Calculated properties

Task: estimate the rev-vdW-DF2//r2SCAN+rVV10 result for the reaction F* + Hf(NMe2)4 → NMe2* + HfF(NMe2)3 (Hf(NMe2)4 = tetrakis(dimethylamido)hafnium) on amorphous HfO$_2$ surface with 6.7 F atoms per nm² (in-plane cell area 1.19 nm²) (remark: not checked against measurements; one patch of a glass that a learned potential made; the slab has a lower form).
Answer: reaction energy (from the separated reactants to the adsorbed products) -1.92 eV, reaction energy (from the separated reactants to the separated products) -0.21 eV and desorption energy of the gaseous product 1.71 eV

Q: What does rev-vdW-DF2//r2SCAN+rVV10 give for the reaction Co(CO)3(NO) → O* + C3CoNO3* at a full inhibitor layer of butanethiol (bound by BuSH → C4H9S* + ½ H2; 5.6 per nm²) on bare (100) face of TiN (in-plane cell area 1.78 nm²) (remark: not checked against measurements; a higher saddle may lie on the way; an unconfirmed saddle; its electronic state is in doubt; the inhibitors move aside, over an unknown barrier; the reference layer relaxed to a lower form)?
A: The activation barrier (from the adsorbed state) is 2.94 eV.

Q: What does r2SCAN+rVV10 give for the reaction C7H5O2* + H* → PhCOOH at a full inhibitor layer of benzoic acid (bound by PhCOOH + OH* → C7H5O2* + H2O; 0.7 per nm²) on methyl-functionalized amorphous SiO$_2$ (model of SiOCH) with 2.8 Si-CH$_3$/nm² and 1.4 OH/nm² (in-plane cell area 1.45 nm²) (remark: one patch of a glass that a learned potential made; the saddle may be that of another motion; the slab may have a lower form)?
A: The H-O distance at the transition state (a bond that the reaction forms) is 3.42 Å, the O-Si distance at the transition state (a bond that the reaction forms) is 3.81 Å, the O-H distance at the transition state (a bond that the reaction breaks) is 0.97 Å, the O-Si distance at the transition state (a bond that the reaction breaks) is 2.06 Å and the lower bound on the transition state's imaginary frequency is 141 cm-1.